vdW-DF3-opt1 run on tetragonal Cu3PSe4 (I-42m) finished: G_VRH = 27.36 GPa, E_Hill = 73.13 GPa, elastic modulus C11 = 98.37 GPa, elastic modulus C12 = 61.81 GPa, elastic modulus C13 = 64.11 GPa, elastic modulus C33 = 93.67 GPa
GFN1-xTB (tight binding) run on ScB6As7 (R3), on the lattice of AlB6As7 finished: G_VRH = 64.37 GPa, E_Hill = 163.1 GPa, elastic modulus C11 = 195.9 GPa, elastic modulus C12 = 60.49 GPa, elastic modulus C13 = 79.08 GPa
SevenNet-0 (machine-learned potential) run on tetragonal Cs2SnH5F (I4mm) finished: G_VRH = 7.33 GPa, E_Hill = 18.53 GPa, elastic modulus C11 = 25.74 GPa, elastic modulus C12 = 8.93 GPa, elastic modulus C13 = 7.91 GPa, elastic modulus C33 = 18.21 GPa
PBEsol run on cubic Ba2UCrO6 (Fm-3m) finished: G_VRH = 77.27 GPa, E_Hill = 198.8 GPa, maximum site-projected spin moment = 2.234 μB, VRH Poisson's ratio = 0.286, speed of sound (longitudinal, polycrystalline) = 5.733 km s⁻¹, transverse wave speed cT in a polycrystalline solid = 3.139 km s⁻¹
PET-OMAD-S (machine-learned potential) run on Bi2YS4Cl (C2/m) finished: G_VRH = 28.49 GPa, E_Hill = 72.34 GPa, VRH Poisson's ratio = 0.269, speed of sound (longitudinal, polycrystalline) = 3.905 km s⁻¹, transverse wave speed cT in a polycrystalline solid = 2.194 km s⁻¹, Debye temperature derived from elastic moduli = 253.7 K
MACE-MPA-0 (machine-learned potential) run on FeCu7 (Fm-3m) (remark: not the ground state) finished: G_VRH = 45.27 GPa, E_Hill = 121.9 GPa, elastic modulus C11 = 158.7 GPa, elastic modulus C12 = 119.5 GPa, elastic modulus C44 = 78.51 GPa, VRH Poisson's ratio = 0.347
r2SCAN run on monoclinic CaN6 (P21/m) (remark: doubtful: the cell is unstable against strain in DFT) finished: G_VRH = 11.96 GPa, E_Hill = 32.59 GPa, VRH Poisson's ratio = 0.363, speed of sound (longitudinal, polycrystalline) = 4.941 km s⁻¹, transverse wave speed cT in a polycrystalline solid = 2.292 km s⁻¹, Debye temperature derived from elastic moduli = 327.4 K
MACE-MPA-0 (machine-learned potential) run on Cu2Ga2S3Te (C2) finished: G_VRH = 25.81 GPa, E_Hill = 67.89 GPa, VRH Poisson's ratio = 0.315, speed of sound (longitudinal, polycrystalline) = 4.474 km s⁻¹, transverse wave speed cT in a polycrystalline solid = 2.324 km s⁻¹, Debye temperature derived from elastic moduli = 279.4 K
PET-OMat-S (machine-learned potential) run on rhombohedral Sn2Ge3 (R3m) finished: G_VRH = 29.19 GPa, E_Hill = 72.32 GPa, elastic modulus C11 = 90.22 GPa, elastic modulus C12 = 27.95 GPa, elastic modulus C13 = 20.15 GPa, elastic modulus C33 = 98.24 GPa
PET-OMat-S (machine-learned potential) run on monoclinic Sb4SSe5 (C2/m) finished: G_VRH = 14.22 GPa, E_Hill = 35.64 GPa, VRH Poisson's ratio = 0.253, speed of sound (longitudinal, polycrystalline) = 2.903 km s⁻¹, transverse wave speed cT in a polycrystalline solid = 1.669 km s⁻¹, Debye temperature derived from elastic moduli = 178.2 K
r2SCAN run on LuGaO3 (Imma) finished: G_VRH = 56.05 GPa, E_Hill = 151.7 GPa, VRH Poisson's ratio = 0.353, speed of sound (longitudinal, polycrystalline) = 5.259 km s⁻¹, transverse wave speed cT in a polycrystalline solid = 2.507 km s⁻¹
PBEsol run on tetragonal AgCuCdSiSe4 (I-4) finished: G_VRH = 19.82 GPa, E_Hill = 53.89 GPa, elastic modulus C11 = 82.97 GPa, elastic modulus C12 = 57.53 GPa, elastic modulus C13 = 55.04 GPa